Computed values

| crystal | system | theory | remark | vertical level above valence band of 4H-SiC (charge +1 to 0) [eV] | relaxation energy after the vertical transition (charge +1 to 0) [eV] | vertical level above valence band of 4H-SiC (charge 0 to +1) [eV] | relaxation energy after the vertical transition (charge 0 to +1) [eV] | mass-weighted displacement ΔQ between the charge states (+1/0) [amu^½ Å] |
|---|---|---|---|---|---|---|---|---|
| H interstitial near the SiO2/4H-SiC(1-100) interface | 2.0 Å into the 4H-SiC from interface 1, bonded to 1 C + 1 Si at charge +1, bonded to 1 C at charge -1 | HSE06 | one site in one model; a metastable level; this method missed its lab check; includes rebonding | 2.71 | 0.79 | 0.98 | 0.94 | 2.9 |